DFT results

Within PBE+D3(BJ), SnCdCa2H8 in P4mm is found to have a volume of 12.1 Å³ per atom.
hcp Re (+0.75% (0001) biaxial strain) was studied in EAM (force field), where its lowest optical phonon at the zone centre (negative if imaginary) equals 129.2 cm⁻¹.
HfTaTi2Si4 in Pmmm was studied in PET-MAD-S 1.6 (machine-learned potential), where its volume equals 15.5 Å³ per atom.
Within DFT (PBEsol), LiNbO3-type ZnSnO3 in R3c is found to have an energy relative to the R32 structure of -23.26 meV/atom.
NiIrW2 in Pmm2 was studied in DFT (PBE), where its lowest optical phonon at the zone centre (negative if imaginary) equals 89.15 cm⁻¹.
zinc-blende AlN (+1.6% [111] uniaxial strain) was studied in DFT (PBEsol), where its energy relative to the unstrained cell equals 3.393 meV/atom and its uniaxial stress, positive in tension equals 6.604 GPa.
Within DFT (PBE), WS3 in P2_1/c is found to have a mean distance from the S site to its first shell of neighbours of 2.286 Å.
AlSiGeTaO8 in I-4m2 was studied in DFT-LDA, where its volume equals 9.9 Å³ per atom.